DFT results

Calculations on the decomposition of adsorbed Al(CH3CH(CH2)CH3)Cl2 to adsorbed AlCl2 and CH3CH(CH2)CH3 on aluminum-terminated Al3Ta(110) with r²SCAN+rVV10//rev-vdW-DF2 (remark: this method puts whole depositions too far uphill) yield a reaction energy for separately adsorbed reactants and products of 0.71 eV.
Calculations on adsorbed CH3O on Si-terminated NiSi2(111) with RPBE//rev-vdW-DF2 (remark: the same calculation in rev-vdW-DF2 missed its lab check) yield a formation energy w.r.t. CH4(g) + H2O(g) + H2(g) of 0.43 eV.